Formula; Symmetry; Method; Result
Cs4H2ClF; No. 74; r²SCAN; r²SCAN energy gap without spin-orbit interaction 3.63 eV
TlCoMnCl6; No. 1; r2SCAN+U+rVV10; cell volume per atom 26.1 Å³ per atom